First-principles data

With r²SCAN + T-matrix and Boltzmann transport, we obtain for Ca on Si's site in 3C-SiC (space group F-43m) (charge +1, 3 unpaired electrons, no free-carrier scattering) (remark: this method missed its lab check on dopants that give free carriers; the defect's scattering is probably a little low; leaves out scattering by the defect's spin or reorientation; may not be converged in the phonon mesh) a concentration of defects at which the phonon thermal conductivity at room temperature falls by 10% of 2.2e+18 per cm³ and a concentration of defects at which the phonon thermal conductivity at room temperature falls by 50% of 3.6e+19 per cm³.
With rev-vdW-DF2 on r²SCAN+rVV10 geometries, we obtain for one HCl molecule in organosilicate glass (SiCOH) with one methyl group to three Si (modelled as Si30C10O55H30) (at one cell's bottleneck, in a ring of 13 Si and 13 O atoms, centred 1.07 Å from the nearest atom of the undisturbed glass, closest contact H to O 1.76 Å) (remark: not checked against measurements; the glass is a bond-switching model; one of the path's saddles is unconfirmed, so the barrier may be too low; the top is approximate, as no saddle converged) a bottleneck energy of the easiest permeation path through the glass, relative to the permeant in vacuum of 0.22 eV and a migration barrier from the lowest-energy site to the highest saddle point on the most favorable path through the glass of 0.64 eV.
With a collision-limit estimate on r²SCAN-D4//PBE0-D3(BJ), we obtain for the gas-phase reaction SbMe2(hmds) → SbMe2 + hmds (hmds: bis(trimethylsilyl)amido) (remark: not checked against measurements) an upper limit of log10 k∞ (k∞ in s⁻¹) at 200 °C of -7.5, an upper limit of log10 k∞ (k∞ in s⁻¹) at 300 °C of -2.6 and an upper limit of log10 k∞ (k∞ in s⁻¹) at 400 °C of 0.8.
Calculations on a Mo atom (bonded to 6 C) of intact adsorbed Mo(CO)6 on surface-hydroxylated m-HfO₂(1̄11) (2.3 OH_t and 2.3 OH_br per nm²) (coverage 0.76 per nm²) with PBEsol ΔSCF on r²SCAN+rVV10 geometries (remark: its lab check passed, but had no case like this; its calibration, in a metal, may not carry over; a bond of the surface opens; less sure for a transition metal in a compound) yield a binding energy E_b of the molybdenum 3d5/2 level with respect to the vacuum level of the surface without adsorbates (calibrated to one measured line) of 233.13 eV.
Calculations on polar orthorhombic (Pca21) Hf0.5Zr0.5O2 with La on 6.25% of the cation sites and compensating vacancies on 1.56% of the O sites (clamped to the polar phase's (111) plane at -3% biaxial strain, in its own lowest orientation, one quasi-random Hf15Zr15La2O63 cell) with r²SCAN+rVV10 (remark: not checked against measurements) yield a shortest cell edge in the pseudocubic setting of 5.038 Å, a pseudocubic lattice parameter b_pc, with a_pc ≤ b_pc ≤ c_pc of 5.077 Å and a longest pseudocubic lattice parameter of 5.214 Å.
With harmonic transition-state theory on r²SCAN+rVV10//rev-vdW-DF2, we obtain for the reaction Al(CH3)2Br* → Al(CH3)2* + Br* on Mo(321) (remark: the same calculation in rev-vdW-DF2 missed its lab check on barriers; the barrier may be too low, as DFT didn't follow the whole path) a log10 k_f(200 °C) in s⁻¹ of 10.7, a log10 k_f(300 °C) in s⁻¹ of 11.0, a log10 k_f(400 °C) in s⁻¹ of 11.3, a lg(k_rev/s⁻¹) at 300 °C, site-normalised, unit coverages of 3.9 and a log10 of the reactive uptake coefficient per gas-surface collision at T = 300 °C of 0.0.
With r²SCAN+rVV10//rev-vdW-DF2, we obtain for MoOBr* → MoO* + Br* on the Mo/N-terminated β-Mo₂N(001) surface (remark: this method puts whole depositions too far uphill) a reaction energy with each species adsorbed separately of 0.80 eV.
Calculations on dissociative electron ionisation of an isolated SnBr₃I molecule into SnBr₂I⁺, atomic bromine and 2 outgoing electrons with PBE0-D3(BJ)//ωB97X-D3(BJ) (remark: not checked against measurements) yield a thermochemical reaction threshold ΔE(0 K) of 10.94 eV.
Calculations on h-BN-like Al₀.₆₇Sc₀.₃₃N with 8.33% Gd substitution on the cation sublattice, layers constrained to be planar (stress-free, one quasi-random Al28Sc16Gd4N48 cell) with r²SCAN+rVV10 (remark: not checked against measurements) yield a lattice constant a of 3.490 Å and a lattice parameter c of 4.396 Å.
With r²SCAN+rVV10, we obtain for the etch step (*N)2(*NH)SiF + HF(g) → (*N)2SiF2 + *NH2 (HF breaking the Si-N back bond (to *NH)) on a-Si₃N₄ surface at coverages of 4.3 nm⁻² for NH₂ and 4.3 nm⁻² for NH (at the Si that starts bonded to F at 1.61, N at 1.70, N at 1.78 and N at 1.82 Å, whose 1.70 Å bond breaks, 1.16 nm² cell) (remark: not checked against measurements; one patch of a glass that a learned potential made; one site of one small amorphous model; other bonds change too; the surface is metastable, as it has a lower form) an energy of reaction from isolated reactants to product at the most favorable site sampled of 1.04 eV.
Calculations on a substitutional Co atom (Co_Si) in Si (neutral, 1 unpaired electron) with PBEsol (remark: rough, as its electronic state depends on the k-points) yield a nearest-neighbor Co–Si distance of 2.22 Å, a bond-stretching force constant k between Co and its nearest Si neighbor of 8.5 eV/Å², a 2nd to 4th shortest Co–Si interatomic distance of 2.23 Å and a k_stretch(Co–Si) for the 2nd–4th closest Si atoms to Co of 7.7 eV/Å².
Calculations on an O atom (bonded to 2 In and 2 Ga; to 1 In and 2 Ga without the defect; 3.03 Å from the defect) at interstitial H (charge -1; as a hydroxyl; nearest metals Ga at 2.5 Å, Ga at 2.6 Å, In at 2.8 Å, Ga at 3.1 Å and Ga at 3.1 Å) in amorphous In-Ga-Zn-O (In:Ga:Zn = 2:1:1) with HSE06 on r²SCAN geometries (remark: such values missed their lab check; a learned potential made the glass; it may ionize in a larger cell; metals trap two of the electrons, and in HSE06 such forms are almost never as stable as charge +1; includes a lasting rearrangement of the glass) yield an electric quadrupole coupling constant C_Q of the O-17 nucleus of 3.57 MHz.
Calculations on the vacancy–H complex (Vac_O–Hᵢ) in β-Ga₂O₃ (on the O site with 3 Ga neighbours at a mean 1.91 Å, net spin 1 μB at charge +2 and 0 μB at charge +1, in a metastable form at charge +1) with HSE06 (remark: one charge is never the lowest (negative U); the pair isn't bound at some charges; the host also self-traps holes; such barriers missed their lab check, and real ones can be far lower) yield a height of the crossing point above the initial-state minimum in the configuration coordinate diagram, hole capture at q = +1 of 0.16 eV and a Marcus hole-capture barrier, q = +1 of 0.16 eV.
With optB88-vdW//rev-vdW-DF2, we obtain for SiCl adsorbed on Si-terminated CoSi₂(111) precovered with 10.8 O per nm² (1.12 nm² cell) (remark: the same calculation in rev-vdW-DF2 missed its lab check on clean surfaces; the surface itself rearranges; the layer rearranges into a lower form than its reference; an adsorbed state may be short-lived; the layer has a lower arrangement that the search missed; may include a further rebuilding of the surface) a formation energy w.r.t. SiH₄(g) + HCl(g) + H₂(g) of -1.14 eV and an adsorption energy penalty vs. the clean surface (positive = weaker binding) of 0.14 eV.
With r²SCAN+rVV10//PBE0-D3(BJ), we obtain for the gas-phase reaction Mo(acac)3 → Mo(acac)2(CH3) + CH3C(O)CHCO (acac: acetylacetonate) (remark: the same calculation in ωB97M-V missed its lab check on main-group barriers; the saddle lies below the separated products; a bond opens before this saddle, over an unknown barrier) a ΔH‡(298 K), single step of 236.1 kJ mol⁻¹.
With r2SCAN, we obtain for a Ga atom (bonded to 4 O; 2.75 Å from the defect) at interstitial H (charge +1; as a hydroxyl; nearest metals In at 2.7 Å, In at 2.7 Å, Ga at 2.8 Å, In at 2.8 Å and In at 2.9 Å) in a-In-Ga-O (cation ratio In:Ga = 1:1) (remark: not checked against measurements; a learned potential made the glass; includes a lasting rearrangement of the glass; without the cell's charged background, about 0.2 eV higher per unit of positive charge; with the core hole its sign may differ) an initial-state chemical shift of the Ga 1s binding energy from its mean in the defect-free film of -0.07 eV and a Ga 1s BE shift (initial state only, same atom, defective minus pristine) of 0.07 eV.